r²SCAN predicts that orthorhombic Y$_{2}$FeSn$_{6}$ (space group Cmmm) has an electronic density of states N(E$_{F}$) with SO coupling of 0.39 per eV per atom.